First-principles data

At the rigid-ion Morse (force field) level, CaZrGeO5 [C2/c] (+0.8% biaxial strain in the (001) plane) shows a total energy per atom referenced to zero strain of 1.193 meV per atom and an average of the two in-plane principal stresses (tension taken as positive) of 1.741 GPa. At the PET-OMAD-S (machine-learned potential) level, TiNbVW [F-43m] (+1.5% biaxial strain in the (001) plane) shows a total energy per atom referenced to zero strain of 3.654 meV per atom and an average of the two in-plane principal stresses (tension taken as positive) of 2.560 GPa. According to r²SCAN, KRb3Sr4Bi4 [I4mm] (+3.6% biaxial strain in the (001) plane, other dimensions held) has a total energy per atom referenced to zero strain of 11.46 meV per atom and an average of the two in-plane principal stresses (tension taken as positive) of 0.993 GPa. At the GGA-PBEsol level, GaAlAsSb [P3m1] (-2.4% biaxial strain in the (0001) plane) shows a total energy per atom referenced to zero strain of 14.31 meV per atom and an average of the two in-plane principal stresses (tension taken as positive) of -3.678 GPa. At the PET-OMat-S (machine-learned potential) level, Hg2SeTe [R3m] (+1.5% biaxial strain in the (11-20) plane) shows a total energy per atom referenced to zero strain of 3.061 meV per atom and an average of the two in-plane principal stresses (tension taken as positive) of 0.940 GPa. At the OFR2 level, BeZn3Te4 [P-4m2] (-1.2% biaxial strain in the (100) plane) shows a total energy per atom referenced to zero strain of 2.758 meV per atom and an average of the two in-plane principal stresses (tension taken as positive) of -1.337 GPa. At the r²SCAN level, Ca3S2Te [P-3m1] (-1.5% biaxial strain in the (0001) plane) shows a total energy per atom referenced to zero strain of 4.004 meV per atom and an average of the two in-plane principal stresses (tension taken as positive) of -1.591 GPa. At the r²SCAN level, InGaN2 [R-3m] (+1.6% biaxial strain in the (10-10) plane, other dimensions held) shows a total energy per atom referenced to zero strain of 8.082 meV per atom and an average of the two in-plane principal stresses (tension taken as positive) of 7.249 GPa. At the PET-OMat-S+D3(BJ) (machine-learned potential) level, hexagonal ZnTiO3 (+2.25% uniaxial strain along [0001], other dimensions held) shows a total energy per atom referenced to zero strain of 3.808 meV per atom and a stress along the uniaxial loading direction (positive for tension) of 5.102 GPa. According to PET-OMAD-S (machine-learned potential), AgAl4 [R-3m] (-2% uniaxial strain along [11-20]) has a total energy per atom referenced to zero strain of 2.073 meV per atom and a stress along the uniaxial loading direction (positive for tension) of -2.112 GPa. At the r²SCAN level, ZnO [P63mc] (-1% biaxial strain in the (11-20) plane) shows a total energy per atom referenced to zero strain of 1.367 meV per atom and an average of the two in-plane principal stresses (tension taken as positive) of -1.827 GPa. According to PET-OMat-S (machine-learned potential), Fe2CoIr6 [P-31m] (+1.5% biaxial strain in the (0001) plane) has a total energy per atom referenced to zero strain of 10.88 meV per atom and an average of the two in-plane principal stresses (tension taken as positive) of 8.299 GPa. According to MACE-MPA-0 (machine-learned potential), Pt7Ni [Fm-3m] (+2% biaxial strain in the (001) plane, other dimensions held) has a total energy per atom referenced to zero strain of 18.18 meV per atom and an average of the two in-plane principal stresses (tension taken as positive) of 9.048 GPa. At the r²SCAN level, rutile SnO2 [P42/mnm] (+3% shear strain between [001] and [110]) shows a total energy per atom referenced to zero strain of 3.417 meV per atom and a τ of 3.002 GPa. At the r²SCAN level, BeCdSe2 [P-4m2] (+0.5% biaxial strain in the (001) plane) shows a total energy per atom referenced to zero strain of 0.202 meV per atom and an average of the two in-plane principal stresses (tension taken as positive) of 0.393 GPa. According to rigid-ion Morse (force field), MnSiO3 [R-3] (-0.8% biaxial strain in the (0001) plane) has a total energy per atom referenced to zero strain of 1.598 meV per atom and an average of the two in-plane principal stresses (tension taken as positive) of -3.332 GPa. According to GGA-PBEsol, MgCd2HgS4 [I-42m] (+1% biaxial strain in the (001) plane) has a total energy per atom referenced to zero strain of 0.693 meV per atom and an average of the two in-plane principal stresses (tension taken as positive) of 0.454 GPa. At the GGA-PBEsol level, CsYSnCl6 [P312] (-0.75% biaxial strain in the (0001) plane) shows a total energy per atom referenced to zero strain of 0.348 meV per atom and an average of the two in-plane principal stresses (tension taken as positive) of -0.201 GPa. According to PBEsol+D3, 2H-SnS2 [P-3m1] (+2.4% shear strain between [0001] and [11-20]) has a total energy per atom referenced to zero strain of 0.662 meV per atom and a τ of 0.428 GPa. At the PET-MAD-S 1.6 (machine-learned potential) level, Al3PAs2 [I-4m2] (-2% biaxial strain in the (001) plane) shows a total energy per atom referenced to zero strain of 6.399 meV per atom and an average of the two in-plane principal stresses (tension taken as positive) of -2.379 GPa. According to r²SCAN, Pb2MgSnSe4 [P2/m] (+1.5% uniaxial strain along [010]) has a total energy per atom referenced to zero strain of 1.174 meV per atom and a stress along the uniaxial loading direction (positive for tension) of 0.939 GPa. At the r²SCAN level, InGa2AlAs4 [Pmm2] (-1.6% biaxial strain in the (001) plane) shows a total energy per atom referenced to zero strain of 4.372 meV per atom and an average of the two in-plane principal stresses (tension taken as positive) of -1.851 GPa. At the DFT-LDA level, Ga3AlN4 [P3m1] (+2.4% biaxial strain in the (0001) plane, other dimensions held) shows a total energy per atom referenced to zero strain of 18.50 meV per atom and an average of the two in-plane principal stresses (tension taken as positive) of 11.12 GPa. At the HSE level, Ag2In2Se3S [Pm] (+2% uniaxial strain along [010], other dimensions held) shows a total energy per atom referenced to zero strain of 2.332 meV per atom and a stress along the uniaxial loading direction (positive for tension) of 1.345 GPa.